{"formula": "W2GeSi3", "sg": "Cmmm, No. 65", "case": "neutral hydrogen interstitial (H_i), 24 atoms per supercell, pure elements as reference", "xc": "r2SCAN+D3(BJ)+SOC", "remark": "doubtful: it includes the strain energy of another functional's geometry", "formation energy [eV]": 1.48}
{"formula": "PbGe7", "sg": "P3m1, No. 156", "case": "neutral germanium vacancy (V_Ge) (site 3 of 7), Pb-rich limit, 32-atom supercell", "xc": "DFT (PBEsol)", "formation energy [eV]": 0.20}
{"formula": "Sb4Se3Te3", "sg": "P-1, No. 2", "case": "neutral selenium-on-tellurium antisite (Se_Te) (6-fold site), 30 atoms per supercell, pure elements as reference", "xc": "PET-MAD-S 1.6+D3(BJ) (machine-learned potential)", "formation energy [eV]": -0.30}
{"formula": "GeIn2Te4", "case": "neutral indium vacancy (V_In) in a sheet, 28 atoms per supercell, pure elements as reference", "xc": "r2SCAN meta-GGA", "formation energy [eV]": 2.36}
{"formula": "HfZrTi2O8", "sg": "I-4", "case": "neutral O vacancy (site 2 of 2), 24-atom cell, from the pure elements", "xc": "SevenNet-l3i5 (machine-learned potential)", "formation energy [eV]": 5.49}
{"formula": "SrCaCu2O4", "sg": "I4/mmm", "case": "neutral Sr vacancy, 32-atom cell, from the pure elements", "xc": "PET-OMat-S (machine-learned potential)", "formation energy [eV]": 6.89}
{"formula": "TaNb5AsP5", "sg": "Cm", "case": "neutral P vacancy (site 1 of 5), 36-atom cell, from the pure elements", "xc": "SevenNet-l3i5 (machine-learned potential)", "formation energy [eV]": 3.34}
{"formula": "CdIn2Se4", "sg": "P-42m, No. 111", "case": "neutral indium-on-cadmium antisite (In_Cd), 28 atoms per supercell, pure elements as reference", "xc": "PET-MAD-S 1.6 (machine-learned potential)", "formation energy [eV]": 0.01}